Computed values

Pb2As2O7 (C2)
functional: HSE06
calculated least direct gap: 3.65 eV